Calculated properties

formula	case	functional	remark	barrier to domain-wall motion in the defect-free reference, same wall area [eV]
La in place of Hf paired with a vacancy of O at the 180° domain wall on (010) in polar orthorhombic (Pca21) Hf0.5Zr0.5O2	with the tetragonal pattern kept and the polar layers in register, cations ordered in planes that alternate along c, charge +1, defect at (0, 0, 0) and (0.25, -0.25, -0.25) of the non-polar parent's cell, 3-fold O site, one defect per 53 Å² of wall, wall moving with oxygen staying in its cation tetrahedron	HSE06 on r2SCAN+rVV10 geometries	not checked against measurements	0.145